monoclinic SnSiO4 (P2)
functional: PBEsol
ΔEf: -2.11 eV per atom

orthorhombic MoW2Si6 (C222), (001) plane strained biaxially by +1%
functional: RPBE
atomic volume: 13.9 Å³ per atom